DFT results

F-terminated m-ZrO₂(1̄11) (18.0 F nm⁻²), reaction Zr* + 4 F* + 2 SiH4(g) → Zr vacancy + ZrH2F2(g) + 2 SiH3F(g) at a top Zr atom (originally bonded to already come out onto the surface, 6.4 Å from its site, and has 6 F), in a rebuilt form of the surface, 1.33 nm² cell | rev-vdW-DF2//r²SCAN+rVV10 (remark: r2SCAN+rVV10 missed its lab check on which materials etch; the surface has many rebuilt forms, and lower ones may exist; the surface is metastable, as it has a lower form) | overall reaction energy, normalised to the number of atoms removed 4.36 eV
zinc-blende Si₀.₅Ge₀.₅, N atom occupying a Si lattice site, an ordered alloy, charge -1, atom: Si with 4 Ge at 2.39 to 2.40 Å, 4.6 Å from the defect | r²SCAN ΔSCF (remark: such values missed their lab check; metastable, as the same atoms form a lower defect; one k-point can split like atoms by about 0.3 eV; the frozen core may make Si's shifts 10 to 20% too large) | Si 2p core-electron binding energy shift (ΔCEBE) relative to the pristine lattice -0.52 eV | initial-state Si 2p binding-energy shift with respect to the pristine crystal -0.50 eV | final-state contribution to the Si 2p core-level shift relative to the perfect crystal -0.02 eV